Simulation summary

## cesium potassium actinium telluride (CsK2Ac3Te6) [C2/m]
DFT-PBEsol results
remark: doubtful
effective mass of electrons: 0.48 m_e

## InAl4P5 [R3m]
DFT-HSE06 results
effective mass of electrons: 0.33 m_e

## K3LiO2 [Pn-3m]
DFT-PBEsol results
effective mass of electrons: 0.42 m_e

## ordered ZnS0.4Te0.6 [R3m]
BEEF-vdW results
effective mass of electrons: 0.12 m_e